The reaction B-N + HBr → B-Br + H-N of one molecule with one B-N bond in SiBCN (amorphous, 8 at% H, model formula Si28B24N54C8H10) (at one 1.47 Å bond picked for a low product, with the attacked B bonded to 3 N, and the leaving N to 3 B at angles of 96° and 118° to the bond) was studied in transition-state theory on r2SCAN+rVV10 (remark: not checked against measurements; the glass is a bond-switching model; the attacked bond doesn't fully break; no tunnelling or back reaction), where its lg A at 25 °C (prefactor A in s⁻¹, incl. ZPVE contribution) equals 13.8, its lg A at 400 °C (prefactor A in s⁻¹, incl. ZPVE contribution) equals 13.0 and its lg A at 900 °C (prefactor A in s⁻¹, incl. ZPVE contribution) equals 12.8.
Within RPBE//rev-vdW-DF2, the reaction SiH3CH3* → CH3* + SiH3* on Si-terminated C54-TiSi2(111) precovered with 8.8 Si per nm² (1.36 nm² cell) (remark: it binds differently on the clean surface) is found to have a ΔΔE_TS (covered − clean, each vs. gas phase) of 0.95 eV.
the reaction Co(iPr-amd)2* → Co(iPr-amd)* + iPr-amd* on Si-terminated CoSi2(111) precovered with 6.1 Co per nm² (1.49 nm² cell, iPr-amd: N,N'-diisopropylacetamidinate) was studied in harmonic transition-state theory on RPBE//rev-vdW-DF2 (remark: the program warned about an electronic state; DFT didn't follow the whole path; may be too fast, as any rise to the separated fragments isn't counted; may be bound too weakly, as this method favours another spin; the reactant is unbound in this method, so this means little), where its 200 °C forward rate constant, log10(k/s⁻¹) equals 11.4, its 300 °C forward rate constant, log10(k/s⁻¹) equals 11.8 and its 400 °C forward rate constant, log10(k/s⁻¹) equals 12.1.
Within hybrid DFT (HSE06), N_O–Ga_Hf in ordered Hf0.5Zr0.5O2 [Pc, no. 7] (polar orthorhombic phase, Hf and Zr in alternate (001) planes, charge +1, spin 1/2, on the O site with 2 Hf and 1 Zr at a mean 2.11 Å, about C1 symmetry, nucleus: O with 1 N at 1.38 Å, 1 Hf at 2.14 Å and 1 Zr at 2.31 Å, 1.38 Å from the atom with the most spin) is found to have an isotropic hyperfine parameter a for ¹⁷O of -10.2 MHz, an anisotropic ¹⁷O hyperfine coupling constant b (A∥ = a + 2b) of -23.0 MHz, a ¹⁷O quadrupole coupling constant of -11.9 MHz, an asymmetry of the EFG tensor of 0.67, a Voronoi spin population of the atom of 0.123 electrons and a l = 0 projected spin population in the atom's PAW sphere of 0.002 electrons.
Within DFT (r2SCAN), Re_Si in zinc-blende Si0.5Ge0.5 [F-43m, no. 216] (an ordered alloy, in its lowest form at each charge) (remark: not checked against measurements) is found to have a P_min (q = 0), lowest principal value of the elastic dipole tensor P_ij (P > 0 for expansion) of 1.3 eV, a second-largest principal component of the elastic dipole tensor for charge state 0 (positive if the defect expands the lattice) of 1.3 eV and a highest principal component of the elastic dipole tensor, P_max (charge state 0, positive for expansion of the host) of 2.6 eV.
Within harmonic transition-state theory on r2SCAN+rVV10//rev-vdW-DF2, the reaction H2O* + I* → HI* + OH* on Al/Cu-terminated η2-CuAl(001) (axes b < c < a) (remark: the same calculation in rev-vdW-DF2 missed its lab check on barriers) is found to have a log10 of the site-normalized backward rate constant in s⁻¹ at unit coverages, 300 °C of 12.5.
Within PBEsol ΔSCF on r2SCAN+rVV10 geometries, a Cl atom (in AlCl2; bonded to Al, and to Cu of the surface) of the adsorbed product of the step AlCl3 → AlCl2* + Cl* on clean Cu(111) surface (coverage 1.14 per nm²) (remark: not checked against measurements; the product may have lower forms) is found to have a ΔBE(Cl 2p3/2) vs. Cl bonded to Al in AlCl3(g) (adsorbate-free surface work function Φ added) of -2.99 eV.
the aqueous species Mn(C6H5O2)(H2O)4⁺ (octahedral, sextet, ligand bound by 1 phenolic O and 1 phenolic OH, protonated at coordinated phenolic O; ligand, in any protonation state: catecholate) was studied in B3LYP-D4/C-PCM with no outer waters, where its Mn–O_phenolic distance equals 2.056 Å, its bond length from Mn to the ligand's phenolic OH equals 2.288 Å, its shortest bond distance between manganese and an aqua ligand equals 2.209 Å and its longest Mn–water bond distance equals 2.253 Å.